First-principles data

compound, symmetry, system, method, result
BiGaSe3, P21/m, "(110) surface, 13.9 Å film", DFT (PBEsol), surface energy σ 0.3 J m-2
PtPd3, I4/mmm, "H_i (q = 0), 32 atoms/cell", DFT (r2SCAN), largest displacement of a host atom 0.045 angstrom